MgGa2TeO6 (C2/c, monoclinic), (11-1) facet, terminated by GaO over MgO; r2SCAN; surface energy per unit area 0.97 J/m^2